We ran ωB97X-D3(BJ) on the complex of WO(CH3)Cl3 with Ga(CH3)2Cl formed when WOCl4 and Ga(CH3)3 exchange ligands in the gas phase (total electron spin 0) and found that its r(Ga–Cl) for the bond made in the reaction is 2.32 Å and its Mayer bond order (MBO) of the Ga–Cl bond created during the reaction is 0.58.